r2SCAN+rVV10 predicts that Rb3GeS3 (space group C2/m, No. 12) has a formation energy of -1.2 eV/atom.
DFT (r2SCAN) gives HfTcSb (space group Pnma, No. 62) a ρ of 11.44 g/cc, an atomization energy per atom of 5.46 eV/atom and a N(EF) of 0.107 per eV per atom.
DFT (r2SCAN) predicts that BaPdSi (space group P213, No. 198) has a magnetic moment of 0.0 μ_B/atom.
DFT (r2SCAN) predicts that Cs3Sb2I7Br2 (space group C2, No. 5) has a volume per atom of 47 Å³/atom.
DFT (r2SCAN) predicts that Zr6CoAl2 (space group P-62m, No. 189) has a solar absorptivity of a planar surface of 42 %, a plasmonic FOM (−Re ε/Im ε) at 532 nm of 0.00, a R at 532 nm of 50 % and a visible light transmittance of a film 10 nm thick of 23 %.
r2SCAN+rVV10 predicts that Sb(SO4)F (space group P21/m, No. 11) has a formation energy of -1.6 eV/atom.
DFT (r2SCAN) predicts that KLuS2 (space group R-3m, No. 166) has a static relative permittivity of 11.
r2SCAN+rVV10 gives TlBiGe2Se6 (space group P1, No. 1) a ρ of 5.96 g/cc, an energy relative to competing phases of 37 meV/atom and an atomization energy per atom of 3.27 eV/atom.